compound	space group	theory	heat of formation [eV atom⁻¹]
TaBiSnBaO₆	#8	r2SCAN+rVV10	-2.37